First-principles data

With rVV10, we obtain for ordered AlTe$_{0.25}$Se$_{0.25}$S$_{0.5}$ (R3m) (at 2 GPa) a lowest optical phonon frequency at Γ (imaginary shown as negative) of 29.72 1/cm.